First-principles data

Calculations on Ba2MgC6O6N6 [R-3] with r2SCAN yield a net spin moment of 0.0 Bohr magnetons per atom.
Calculations on vacancy-ordered double perovskite Cs2TeBr6 with rev-vdW-DF2 yield a net spin moment of 0.0 Bohr magnetons per atom.
With r²SCAN+rVV10, we obtain for CrB-type LaGa [Cmcm] (remark: the magnetic order is undecided) a net spin moment of 0.1 Bohr magnetons per atom.
Calculations on orthorhombic ScNi3Ru3P4 [Amm2, #38] with PBEsol yield a net spin moment of 0.0 Bohr magnetons per atom.